MS-B86bl gives a neutral S-on-Sn antisite (next to 3 S and 3 Te) in TiSn3S4Te4 (Cm) (24-atom cell, from the pure elements) (remark: doubtful: it includes the strain energy of another functional's geometry) a formation enthalpy of 1.37 eV.
HSE gives a neutral tungsten vacancy (V_W) (4-fold site) in W3B2 (P4/mbm) (30-atom host supercell, W-rich regime) (remark: doubtful: it includes the strain energy of another functional's geometry) a formation enthalpy of 1.07 eV.
r²SCAN+rVV10 predicts that a neutral selenium vacancy (V_Se) (site 4 of 7) in Sn2Ge6Se7Te (Pm) (relative to the pure elements, supercell of 32 atoms) has a formation enthalpy of 2.66 eV.
rev-vdW-DF2 predicts that a neutral magnesium-on-palladium antisite (Mg_Pd) (12-fold site) in GaPd5Mg (P4/mmm) (relative to the pure elements, supercell of 28 atoms) (remark: doubtful: it includes the strain energy of another functional's geometry) has a formation enthalpy of -1.04 eV.
PET-OMat-S (machine-learned potential) predicts that a neutral indium-on-gallium antisite (In_Ga) (site 1 of 6) in Ga6InAs6Sb (Cm) (relative to the pure elements, supercell of 42 atoms) has a formation enthalpy of 0.49 eV.
HSE predicts that a neutral interstitial boron atom (B_i) in Mn2EuAs2 (P-3m1) (relative to the pure elements, supercell of 30 atoms) (remark: doubtful: it includes the strain energy of another functional's geometry) has a formation enthalpy of 3.25 eV.
SevenNet-0 (machine-learned potential) gives a neutral B interstitial in ScCu2Zn10 (P-1) (26-atom cell, from the pure elements) a formation enthalpy of 1.60 eV.
HSE gives a neutral tin vacancy (V_Sn) in Sn2PbS2Se (P2_1) (relative to the pure elements, supercell of 24 atoms) (remark: doubtful: it includes the strain energy of another functional's geometry) a formation enthalpy of 0.40 eV.
HSE gives a neutral Ga-on-Al antisite (site 3 of 3) in GaAl3N4 (Cc) (32-atom cell, from the pure elements) (remark: doubtful: it includes the strain energy of another functional's geometry) a formation enthalpy of 1.87 eV.
MACE-MPA-0 (machine-learned potential) predicts that the neutral yttrium self-interstitial (Y_i) in Al2ZnCuY (I4mm) (relative to the pure elements, supercell of 25 atoms) has a formation enthalpy of 3.91 eV.
HSE predicts that a neutral nickel vacancy (Vac_Ni) in NiV2TiSi2 (R-3m) (relative to the pure elements, supercell of 24 atoms) (remark: doubtful: it includes the strain energy of another functional's geometry) has a formation enthalpy of 0.34 eV.
MACE-MPA-0 (machine-learned potential) gives a neutral cobalt vacancy (V_Co) (next to 10 Co and 2 Mn) in Co7Mn (Fm-3m) (32-atom host supercell, Co-rich regime) a formation enthalpy of 1.69 eV.
HSE gives a neutral zirconium-on-rhodium antisite (Zr_Rh) in CuRhZrSi2 (I-4m2) (relative to the pure elements, supercell of 25 atoms) (remark: doubtful: it includes the strain energy of another functional's geometry) a formation enthalpy of 2.58 eV.
HSE06+D3(BJ) gives a neutral Te vacancy (site 3 of 3) in Hf3S2SeTe3 (Cm) (27-atom cell, from the pure elements) (remark: doubtful: it includes the strain energy of another functional's geometry) a formation enthalpy of 3.81 eV.
LDA predicts that a neutral Sb-on-Ga antisite (site 5 of 5) in Ga5Al3As2Sb6 (Pm) (32-atom cell, from the pure elements) (remark: doubtful: it includes the strain energy of another functional's geometry) has a formation enthalpy of 1.20 eV.
r²SCAN+D3(BJ) predicts that a neutral selenium vacancy (V_Se) (site 2 of 3) in Pt2Sn2S5Se3 (Pm) (relative to the pure elements, supercell of 24 atoms) has a formation enthalpy of 2.27 eV.
GGA-PBEsol gives a neutral zinc-on-silver antisite (Zn_Ag) in ZnCu2AgSc4 (R-3m) (relative to the pure elements, supercell of 32 atoms) a formation enthalpy of -0.20 eV.
r²SCAN+rVV10 gives a neutral Co vacancy in CoCuSn2 (P-6m2) (32-atom cell, from the pure elements) a formation enthalpy of 0.16 eV.
HSE gives a neutral silicon vacancy (V_Si) in Rh4YSi2 (P4_2/mnm) (relative to the pure elements, supercell of 28 atoms) (remark: doubtful: it includes the strain energy of another functional's geometry) a formation enthalpy of 3.93 eV.
HSE gives a neutral platinum vacancy (V_Pt) (site 1 of 4) in Ni3Pt4CoSi8 (Pm) (relative to the pure elements, supercell of 32 atoms) (remark: doubtful: it includes the strain energy of another functional's geometry) a formation enthalpy of 2.60 eV.
r²SCAN gives a neutral arsenic vacancy (V_As) in CuHf6As2 (P31m) (relative to the pure elements, supercell of 27 atoms) a formation enthalpy of 4.87 eV.
PET-OMat-S (machine-learned potential) gives the neutral barium self-interstitial (Ba_i) in Pd3Ba4 (I-43d) (28-atom host supercell, Ba-rich regime) a formation enthalpy of 1.80 eV.
r²SCAN gives a neutral Au-on-Sc antisite (next to 4 Au, 4 Pt and 6 Sc) in Sc4PtAu3 (Pmmm) (32-atom cell, from the pure elements) a formation enthalpy of 0.13 eV.
PET-OMat-S (machine-learned potential) predicts that a neutral lithium-on-lead antisite (Li_Pb) in β-PbLi (Pm-3m) (32-atom host supercell, Pb-rich regime) has a formation enthalpy of 0.65 eV.